DFT results

Σ3 (111) symmetric tilt grain boundary about the [1-10] axis in CsCl-type RuAl, with Co substituting for Al, 1.62 solute atoms per nm² by RPBE (remark: not checked against measurements) -> segregation energy from the same sort of site in bulk RuAl (negative if bound) (most stable site) -0.21 eV